Calculated properties

Task: estimate the DFT (LDA) result for SnGeO2 [Imma] (remark: doubtful: it includes the strain energy of another functional's geometry).
Answer: energy relative to the P4/nmm ordering -2.079 meV per atom